Simulation summary

With HSE06 hybrid DFT, we obtain for CsBrF6 (R-3m) a theoretical lowest direct band-gap energy E_dir of 5.352 eV. With DSH, we obtain for calcium niobium oxide (Ca4Nb2O9) (P6_3/m) a theoretical lowest direct band-gap energy E_dir of 7.346 eV. Calculations on MgCd2S3 (P3m1) with GW (G0W0@PBE) yield a theoretical lowest direct band-gap energy E_dir of 2.518 eV. Calculations on rubidium silver indium bromide (Rb2AgInBr4) (P2/m) with HSE06 hybrid DFT yield a theoretical lowest direct band-gap energy E_dir of 3.585 eV. With M06, we obtain for CdHg2S2Se (Cmc2_1) a theoretical lowest direct band-gap energy E_dir of 1.549 eV. With DFT (PBEsol), we obtain for ZnSiN2 (I-42d) a theoretical lowest direct band-gap energy E_dir of 3.351 eV. Calculations on In4GeSb2Te (I-42m) with HSE06 hybrid DFT yield a theoretical lowest direct band-gap energy E_dir of 0.316 eV. Calculations on Rb2ThSnS4 (P2/m) with HISS+SOC yield a theoretical lowest direct band-gap energy E_dir of 2.422 eV.